## Fr2PoBr4Cl2 (I4/mmm)
r2SCAN shifted to the HSE06 gap + SOC results
long-wavelength index of refraction: 2.11
optical dielectric constant: 4.46
n(589 nm): 2.33
long-wavelength birefringence: 0.153
double refraction for 589 nm light: 0.279
absorption threshold for vertical transitions at α = 1 μm⁻¹: 2.71 eV

## Mg30CoAlO32 (P4/mmm)
r2SCAN+U shifted to the HSE06 gap results
long-wavelength index of refraction: 1.72
optical dielectric constant: 2.97
n(589 nm): 1.74
long-wavelength birefringence: 0.001
double refraction for 589 nm light: 0.001
absorption threshold for vertical transitions at α = 1 μm⁻¹: 5.91 eV

## CdMn2Br6 (P-31m)
r2SCAN+U+rVV10 shifted to the HSE06 gap results
long-wavelength index of refraction: 1.97
optical dielectric constant: 3.87
n(589 nm): 2.02
long-wavelength birefringence: 0.042
double refraction for 589 nm light: 0.047
Abbe number: 28

## KTl2AuO2 (Pnnm)
r2SCAN+rVV10 shifted to the HSE06 gap results
long-wavelength index of refraction: 2.49
optical dielectric constant: 6.22
n(589 nm): 2.76
long-wavelength birefringence: 0.129
double refraction for 589 nm light: 0.320
absorption threshold for vertical transitions at α = 1 μm⁻¹: 1.36 eV

## HgCd2SeS2 (Cmc21)
r2SCAN+rVV10 shifted to the HSE06 gap results
long-wavelength index of refraction: 2.53
optical dielectric constant: 6.38
n(589 nm): 2.68
long-wavelength birefringence: 0.011
double refraction for 589 nm light: 0.065
absorption threshold for vertical transitions at α = 1 μm⁻¹: 1.43 eV

## Sr5Co2F16 (Ccce)
r2SCAN+U shifted to the HSE06 gap results
long-wavelength index of refraction: 1.50
optical dielectric constant: 2.26
n(589 nm): 1.52
long-wavelength birefringence: 0.019
double refraction for 589 nm light: 0.020
Abbe number: 48

## LuBiV2O8 (I-4m2)
r2SCAN shifted to the HSE06 gap + SOC results
long-wavelength index of refraction: 2.22
optical dielectric constant: 4.91
n(589 nm): 2.30
long-wavelength birefringence: 0.196
double refraction for 589 nm light: 0.221
Abbe number: 19

## 2H delafossite copper indium oxide
r2SCAN shifted to the HSE06 gap results
long-wavelength index of refraction: 2.07
optical dielectric constant: 4.29
n(589 nm): 2.15
long-wavelength birefringence: 0.157
double refraction for 589 nm light: 0.195
absorption threshold for vertical transitions at α = 1 μm⁻¹: 3.14 eV

## Ba2AgAs (Fm-3m)
r2SCAN+rVV10 shifted to the HSE06 gap results
long-wavelength index of refraction: 4.50
optical dielectric constant: 20.2
n(589 nm): 2.80
absorption threshold for vertical transitions at α = 1 μm⁻¹: 0.83 eV
calculated absorption onset relative to the band gap: 0.34 eV
absorption threshold for vertical transitions at α = 10 μm⁻¹: 0.87 eV

## KLi(NH2)2 (Pnma)
r2SCAN+rVV10 shifted to the HSE06 gap results
long-wavelength index of refraction: 1.64
optical dielectric constant: 2.68
n(589 nm): 1.66
long-wavelength birefringence: 0.018
double refraction for 589 nm light: 0.021
Abbe number: 40

## Cu2ZrS3 (C2/m)
r2SCAN shifted to the HSE06 gap results
long-wavelength index of refraction: 2.93
optical dielectric constant: 8.61
n(589 nm): 3.46
long-wavelength birefringence: 0.126
double refraction for 589 nm light: 0.379
absorption threshold for vertical transitions at α = 1 μm⁻¹: 1.77 eV

## TlPa(BO3)2 (C2/c)
r2SCAN shifted to the HSE06 gap results
long-wavelength index of refraction: 1.86
optical dielectric constant: 3.47
n(589 nm): 1.90
long-wavelength birefringence: 0.088
double refraction for 589 nm light: 0.094
Abbe number: 34

## Ta2WO6 (P42/mnm)
r2SCAN+U shifted to the HSE06 gap results
long-wavelength index of refraction: 2.86
optical dielectric constant: 8.20
n(589 nm): 3.87
long-wavelength birefringence: 1.052
double refraction for 589 nm light: 2.241
absorption threshold for vertical transitions at α = 1 μm⁻¹: 1.54 eV

## C24H16Br4Cu2FeN8 (P-1)
r2SCAN+rVV10 shifted to the HSE06 gap results
long-wavelength index of refraction: 1.92
optical dielectric constant: 3.68
n(589 nm): 1.99
long-wavelength birefringence: 0.327
double refraction for 589 nm light: 0.361
Abbe number: 15

## RuSbO4 (P2/c)
r2SCAN shifted to the HSE06 gap results
long-wavelength index of refraction: 2.57
optical dielectric constant: 6.61
n(589 nm): 2.95
long-wavelength birefringence: 0.288
double refraction for 589 nm light: 0.726
absorption threshold for vertical transitions at α = 1 μm⁻¹: 1.95 eV

## CsAgYCl6 (C2)
r2SCAN+rVV10 shifted to the HSE06 gap results
long-wavelength index of refraction: 1.77
optical dielectric constant: 3.13
n(589 nm): 1.80
long-wavelength birefringence: 0.201
double refraction for 589 nm light: 0.475
absorption threshold for vertical transitions at α = 1 μm⁻¹: 1.73 eV

## Ni4TiGeO8 (F-43m)
r2SCAN+U shifted to the HSE06 gap results
long-wavelength index of refraction: 2.07
optical dielectric constant: 4.27
n(589 nm): 2.12
Abbe number: 29
absorption threshold for vertical transitions at α = 1 μm⁻¹: 4.57 eV
calculated absorption onset relative to the band gap: 0.39 eV

## Se2S (C2)
r2SCAN+rVV10 shifted to the HSE06 gap results
long-wavelength index of refraction: 2.84
optical dielectric constant: 8.06
n(589 nm): 3.29
long-wavelength birefringence: 0.674
double refraction for 589 nm light: 0.826
absorption threshold for vertical transitions at α = 1 μm⁻¹: 2.26 eV

## LaFeN2 (P3121)
r2SCAN shifted to the HSE06 gap results
long-wavelength index of refraction: 3.05
optical dielectric constant: 9.32
n(589 nm): 3.52
long-wavelength birefringence: 0.105
double refraction for 589 nm light: 0.183
absorption threshold for vertical transitions at α = 1 μm⁻¹: 2.73 eV

## C14H32N6 (P-1)
r2SCAN+rVV10 shifted to the HSE06 gap results
long-wavelength index of refraction: 1.64
optical dielectric constant: 2.70
n(589 nm): 1.66
long-wavelength birefringence: 0.027
double refraction for 589 nm light: 0.032
Abbe number: 52

## Ba4ZrV3O12 (C2)
r2SCAN+U shifted to the HSE06 gap results
long-wavelength index of refraction: 2.18
optical dielectric constant: 4.75
n(589 nm): 2.29
long-wavelength birefringence: 0.125
double refraction for 589 nm light: 0.189
absorption threshold for vertical transitions at α = 1 μm⁻¹: 2.58 eV

## BaMn2O4 (P21/m)
r2SCAN+U shifted to the HSE06 gap results
long-wavelength index of refraction: 2.03
optical dielectric constant: 4.13
n(589 nm): 2.09
long-wavelength birefringence: 0.254
double refraction for 589 nm light: 0.286
Abbe number: 24

## CsAg3HfS4 (P-43m)
r2SCAN+rVV10 shifted to the HSE06 gap results
long-wavelength index of refraction: 2.14
optical dielectric constant: 4.60
n(589 nm): 2.24
absorption threshold for vertical transitions at α = 1 μm⁻¹: 3.23 eV
calculated absorption onset relative to the band gap: 0.86 eV
absorption threshold for vertical transitions at α = 10 μm⁻¹: 4.31 eV

## Y3MoO6 (R-3)
r2SCAN+U shifted to the HSE06 gap results
long-wavelength index of refraction: 2.03
optical dielectric constant: 4.13
n(589 nm): 2.08
long-wavelength birefringence: 0.007
double refraction for 589 nm light: 0.006
Abbe number: 29

## TlGaGeF6 (C2)
r2SCAN shifted to the HSE06 gap results
long-wavelength index of refraction: 1.60
optical dielectric constant: 2.57
n(589 nm): 1.63
long-wavelength birefringence: 0.025
double refraction for 589 nm light: 0.027
Abbe number: 35

## C6H8FeKN3O10 (P2/c)
r2SCAN+U+rVV10 shifted to the HSE06 gap results
long-wavelength index of refraction: 1.80
optical dielectric constant: 3.23
n(589 nm): 1.21
long-wavelength birefringence: 0.600
double refraction for 589 nm light: 1.279
absorption threshold for vertical transitions at α = 1 μm⁻¹: 1.57 eV

## BaMn3(P2O7)2 (P21/c)
r2SCAN+U shifted to the HSE06 gap results
long-wavelength index of refraction: 1.67
optical dielectric constant: 2.79
n(589 nm): 1.68
long-wavelength birefringence: 0.017
double refraction for 589 nm light: 0.018
Abbe number: 68

## Cs2AgPdO4 (Amm2)
r2SCAN shifted to the HSE06 gap results
long-wavelength index of refraction: 2.13
optical dielectric constant: 4.55
long-wavelength birefringence: 0.961
double refraction for 589 nm light: 1.475
absorption threshold for vertical transitions at α = 1 μm⁻¹: 1.66 eV
calculated absorption onset relative to the band gap: 0.11 eV

## BaSrAuBi (F-43m)
r2SCAN+rVV10 shifted to the HSE06 gap results
long-wavelength index of refraction: 4.34
optical dielectric constant: 18.9
n(589 nm): 3.48
absorption threshold for vertical transitions at α = 1 μm⁻¹: 1.16 eV
calculated absorption onset relative to the band gap: 0.46 eV
absorption threshold for vertical transitions at α = 10 μm⁻¹: 1.18 eV

## molybdenum pentachloride (P-1)
r2SCAN+U+rVV10 shifted to the HSE06 gap results
long-wavelength index of refraction: 2.39
optical dielectric constant: 5.73
n(589 nm): 2.72
long-wavelength birefringence: 0.343
double refraction for 589 nm light: 0.810
absorption threshold for vertical transitions at α = 1 μm⁻¹: 1.41 eV

## Cu(IO3)2·2H2O (P21/c)
r2SCAN+rVV10 shifted to the HSE06 gap results
long-wavelength index of refraction: 1.85
optical dielectric constant: 3.42
n(589 nm): 1.88
long-wavelength birefringence: 0.190
double refraction for 589 nm light: 0.205
Abbe number: 38

## Cs4SBrF (P21/m)
r2SCAN+rVV10 shifted to the HSE06 gap results
long-wavelength index of refraction: 1.74
optical dielectric constant: 3.04
n(589 nm): 1.81
long-wavelength birefringence: 0.033
double refraction for 589 nm light: 0.050
absorption threshold for vertical transitions at α = 1 μm⁻¹: 2.90 eV